DFT results

B3LYP-D4/C-PCM with no outer waters predicts that the neutral complex [Hf(C4H3O5)(OH)(H2O)3] in water (distorted capped octahedral, singlet, ligand bound by 1 alcohol O and 2 carboxyl O; ligand, in any protonation state: L-malate) has an interatomic distance between Hf and the ligand's alcohol O of 2.040 Å, a minimum Hf–O_carboxyl bond distance of 2.132 Å, a max r(Hf–O) for bound carboxyl O of 2.217 Å, a Hf–O distance to the hydroxido ligand of 2.037 Å, a shortest hafnium–water bond length of 2.267 Å and a longest Hf–water bond distance of 2.288 Å.